Simulation summary

According to LAK on r2SCAN geometries, GaAlAs2:Cd (P-4m2, [Cd] = 3.4×10²⁰ cm⁻³, 3.12% of Al sites) (long-range-ordered alloy, regularly spaced neutral dopants, constrained to the pristine r2SCAN cell, no SO coupling) (remark: the same calculation in HSE06 missed its lab check) has an increase in the optical absorption threshold energy of 0.043 eV, an optical effective mass of the valence-band holes of 0.561 m₀ and a bare plasma frequency ω_p of 0.917 eV. According to LAK on r2SCAN geometries, bulk CdTe (F-43m) in which 3.12% of the cadmium sites are occupied by sodium (impurity density 4.5×10²⁰ cm⁻³) (without spin-orbit coupling, r2SCAN+rVV10 cell size and shape kept as before doping, periodically spaced neutral dopants) (remark: the same calculation in HSE06 missed its lab check) has a band-filling shift of the absorption edge for as many holes in the rigid bands of the dopant-free host of 0.250 eV, a conductivity effective mass of the undoped host with the same number of holes in the rigid-band model of 0.619 m₀ and an unscreened plasmon energy of the undoped host at matched hole density in the rigid-band approximation (RBA) of 1.00 eV. At the LAK on r2SCAN geometries level, bulk CdTe (F-43m) in which 1.56% of the tellurium sites are occupied by nitrogen (impurity density 2.3×10²⁰ cm⁻³) (without spin-orbit coupling, r2SCAN+rVV10 cell size and shape kept as before doping, periodically spaced neutral dopants) (remark: the same calculation in HSE06 missed its lab check) shows a band-filling shift of the absorption edge for as many holes in the rigid bands of the dopant-free host of 0.164 eV, a conductivity effective mass of the undoped host with the same number of holes in the rigid-band model of 0.604 m₀ and an unscreened plasmon energy of the undoped host at matched hole density in the rigid-band approximation (RBA) of 0.718 eV. At the HSE06 on r2SCAN geometries level, bulk GaAs (F-43m) in which 3.12% of the arsenic sites are occupied by tin (impurity density 6.9×10²⁰ cm⁻³) (periodic dopants in charge state q = 0, undoped lattice parameters from r2SCAN, w/o SOC) (remark: this method missed its lab check) shows an increase in the optical absorption threshold energy of 0.223 eV. At the LAK on r2SCAN geometries level, ZnSe:Br (F-43m, [Br] = 1.4×10²¹ cm⁻³, 6.25% of the Se sublattice) (periodic dopants in charge state q = 0, undoped lattice parameters from r2SCAN, w/o SOC) (remark: the same calculation in HSE06 missed its lab check) shows an absorption-edge blueshift of the pristine host in the rigid-band approximation (RBA) at equivalent electron doping of 1.385 eV, an electron effective mass from the plasma frequency (undoped host, rigid bands, same n) of 0.412 m₀ and an unscreened plasma energy of the undoped host in the rigid-band approximation at the same electron concentration of 2.14 eV. According to r2SCAN, ZnSe:Li (F-43m, [Li] = 1.4×10²¹ cm⁻³, 6.25% of the Zn sublattice) (periodic dopants in charge state q = 0, undoped lattice parameters from r2SCAN, w/o SOC) (remark: the same calculation in HSE06 missed its lab check) has an increase in the optical absorption threshold energy of 0.555 eV, an optical effective mass of the valence-band holes of 0.764 m₀ and a bare plasma frequency ω_p of 1.57 eV. At the LAK on r2SCAN geometries level, GaAlAs2 (P-4m2) with Be on 12.5% of the Ga sites (1.4×10²¹ cm⁻³) (ordered alloy, periodic array of neutral dopants, at the undoped r2SCAN lattice, no spin-orbit coupling) (remark: the same calculation in HSE06 missed its lab check) shows a band-filling shift of the absorption edge for as many holes in the rigid bands of the dopant-free host of 0.330 eV, a conductivity effective mass of the undoped host with the same number of holes in the rigid-band model of 0.526 m₀ and an unscreened plasmon energy of the undoped host at matched hole density in the rigid-band approximation (RBA) of 1.89 eV.